{"compound": "alpha-lithium aluminium oxide", "space_group": "R-3m", "system": "-0.5% biaxial strain in the (11-20) plane", "method": "DFT-LDA", "static k value": 10.5}
{"compound": "BiSbSe2Te", "system": "2D form, +0.75% biaxial strain in its plane", "method": "PET-OMat-S+D3(BJ) (machine-learned potential)", "lowest ω_opt(Γ) (< 0 if imaginary) [1/cm]": 47.76}
{"compound": "tetragonal LaTeCl", "space_group": "P4/nmm", "method": "SCAN", "electron band mass [m0]": 0.43}
{"compound": "SrAlGeH", "space_group": "P3m1", "method": "HSE06 hybrid DFT", "theoretical VBM–CBM gap [eV]": 1.08}